Simulation summary

Q: What does r²SCAN give for sigma-5 (310)[001] symmetric tilt grain boundary in fcc Au with H impurity (solute on the Au site 1.3 Å away from the interface plane, boundary area of 0.54 nm² per solute atom) (remark: this method missed its lab check; the solute relaxes over 1 Å off that site)?
A: The energy change on moving the solute from an interstitial site in bulk Au to the segregation site is -0.34 eV.